Computed values

Task: estimate the HSE06 on r²SCAN+rVV10 geometries result for a free-standing (110) film of 6 cation layers cut from tetragonal (P42/nmc) ZrO2 (indexed on a 3.6 × 3.6 × 5.2 Å cell, with 4 H2O taken up on each face per 26 Å² cell) (remark: not checked against measurements; the bare film is only metastable; some molecules are loosely bound and turn easily; sensitive to the arrangement of H).
Answer: ionisation energy minus that of the adsorbate-free film (taken from the bulk valence band edge, mean of both sides) -1.38 eV

Task: estimate the one-shot HSE06 on r²SCAN+rVV10 orbitals and geometries result for a slab model of the orthorhombic Pca21 Hf₀.₅Zr₀.₅O₂ (010) surface (free-standing, 2 cation layers) (polar axis c, Hf and Zr in alternate planes, with 2 H2O taken up on each face per 27 Å² cell) (remark: not checked against measurements; the bare film is only metastable; sensitive to the arrangement of H).
Answer: ionisation energy minus that of the adsorbate-free film (taken from the bulk valence band edge, mean of both sides) -0.27 eV